Simulation summary

## Si0.5Ge0.5(100)-(2×1), with one Cl on each dimer atom, surface Ge atom (bonded to Cl, 2 Si and Ge; 2.1 Å below the surface's top heavy atom; one of 2 alike)
PBEsol ΔSCF on r2SCAN+rVV10 geometries results
remark: one random arrangement of the alloy; a 3p hole stands in for the 3d one
core-level Ge 3d5/2 binding energy (from the vacuum level, calibrated to one measured line): 35.46 eV
core-level Ge 3d5/2 binding-energy shift (relative to the substrate's own line): 0.50 eV

## Ge(100)-(2×1), with one H on each dimer atom, surface Ge atom (bonded to 3 Ge, and to Si of the adsorbate; 0.1 Å above the adsorbate-free surface's top heavy atom) beside the adsorbed product of the step Ge-H* + SiMe3(NMe2) → Ge-SiMe3* + HNMe2, coverage 0.78 per nm²
HSE06 ΔSCF on r2SCAN+rVV10 geometries results
remark: its lab check passed, but had no case like this; a 3p hole stands in for the 3d one; the product may have lower forms
core-level Ge 3d5/2 binding energy (from the vacuum level of the adsorbate-free surface, calibrated to one measured line): 33.57 eV
core-level Ge 3d5/2 binding-energy shift (relative to the substrate's own line): -0.14 eV

## hydroxylated α-cristobalite SiO2(101) (single silanols, 4.9 OH/nm²), Ge atom (in F3Ge; bonded to 3 F, and to O of the surface) of reacted GeF4 (split into F3GeHO (with OH from the slab, with no bond to the surface) and F (on Si)), coverage 0.61 × 10¹⁴ cm⁻²
HSE06 ΔSCF on r2SCAN+rVV10 geometries results
remark: its lab check passed, but had no case like this; a 3p hole stands in for the 3d one; other products may be lower
core-level Ge 3d5/2 binding energy (from the vacuum level of the adsorbate-free surface, calibrated to one measured line): 39.41 eV

## pristine copper (111) substrate, Ge atom (in C3H9GeO3; bonded to 3 O, and to Cu of the surface) of reacted Ge(OMe)4 (split into C3H9GeO3 (on Cu) and CH3O (on Cu)), coverage 1.14 × 10¹⁴ cm⁻²
RPBE ΔSCF on r2SCAN+rVV10 geometries results
remark: its lab check passed, but had no case like this; a 3p hole stands in for the 3d one; other products may be lower
core-level Ge 3d5/2 binding energy (from the Fermi level, calibrated to one measured line): 30.26 eV